At the PET-OMat-S (machine-learned potential) level, monoclinic Ba4PtP (barium platinum phosphide) in No. 10 shows a volume per atom of 49.4 A^3/atom.

According to BEEF-vdW, rhombohedral Pd3Tl2SeS in No. 160 has a formation energy per atom of -0.34 eV atom⁻¹.